Task: estimate the r2SCAN meta-GGA result for a (103)-oriented surface of LiScF4 (I41/a).
Answer: surface energy per unit area 0.65 J/m²

Task: estimate the r2SCAN meta-GGA result for a (101)-oriented surface of CaPdAs (Pnma).
Answer: surface energy per unit area 0.75 J/m²

Task: estimate the GGA-PBE result for a (111)-oriented surface of KBaPt4 (F-43m).
Answer: surface energy per unit area 0.81 J/m²

Q: What does r2SCAN+rVV10 give for a (021)-oriented surface of BeInF3 (Pnma)?
A: The surface energy per unit area is 0.29 J/m².

Q: What does r2SCAN meta-GGA give for a (110)-oriented surface of LiPdH (P4/mmm)?
A: The surface energy per unit area is 0.87 J/m².

Q: What does GGA-PBE give for the (211) surface of Ba3InN (Pm-3m)?
A: The surface energy per unit area is 0.25 J/m².

Task: estimate the r2SCAN+rVV10 result for a (101)-oriented surface of Ba3TiTe5 (Imm2).
Answer: surface energy per unit area 0.54 J/m²

Task: estimate the r2SCAN+rVV10 result for a (112)-oriented surface of TaAs (I41md).
Answer: surface energy per unit area 2.30 J/m²

Task: estimate the GGA-PBE result for the (110) surface of CaAu (Pnma).
Answer: surface energy per unit area 0.68 J/m²

Task: estimate the r2SCAN meta-GGA result for a (0001)-oriented surface of Zr2Tl2C (P-3m1).
Answer: surface energy per unit area 0.66 J/m²

Task: estimate the GGA-PBE result for a (100)-oriented surface of La3Ga (Pm-3m) (remark: perhaps lowered by a distortion).
Answer: surface energy per unit area 0.81 J/m²

Task: estimate the r2SCAN meta-GGA result for a (01-12)-oriented surface of PaTe (R-3m).
Answer: surface energy per unit area 0.60 J/m²

Q: What does r2SCAN+rVV10 give for a (101)-oriented surface of Ca2LaSiN (P4/mmm)?
A: The surface energy per unit area is 1.06 J/m².

Q: What does r2SCAN+rVV10 give for the (0001) surface of 2H-WSe2 (P63/mmc)?
A: The surface energy per unit area is 0.19 J/m².

Task: estimate the r2SCAN+rVV10 result for a (100)-oriented surface of PbSn2O6 (P42/mnm).
Answer: surface energy per unit area 1.47 J/m²

Q: What does r2SCAN+rVV10 give for a (001)-oriented surface of KRh2Sb2 (I4/mmm) (another cut)?
A: The surface energy per unit area is 0.55 J/m².

Task: estimate the r2SCAN+rVV10 result for the (001) surface of Bi2NF3 (C2).
Answer: surface energy per unit area 0.24 J/m²

Q: What does r2SCAN meta-GGA give for a (010)-oriented surface of PrNiH4 (Cmcm) (no spin)?
A: The surface energy per unit area is 0.75 J/m².

Q: What does GGA-PBE give for the (10-10) surface of YZrRe4 (P-3m1)?
A: The surface energy per unit area is 2.32 J/m².

Task: estimate the r2SCAN meta-GGA result for a (112)-oriented surface of ZrGa2 (I4/mmm).
Answer: surface energy per unit area 1.12 J/m²

Task: estimate the GGA-PBE result for a (211)-oriented surface of Pt3Al (Pm-3m).
Answer: surface energy per unit area 1.82 J/m²

Q: What does r2SCAN meta-GGA give for a (14-50)-oriented surface of Er3Pt4 (R-3)?
A: The surface energy per unit area is 1.29 J/m².

Q: What does r2SCAN meta-GGA give for a (001)-oriented surface of Pd2Pt3Ga (Cm)?
A: The surface energy per unit area is 1.35 J/m².

Q: What does r2SCAN meta-GGA give for a (20-21)-oriented surface of Li4PtIn (P6/mmm)?
A: The surface energy per unit area is 0.76 J/m².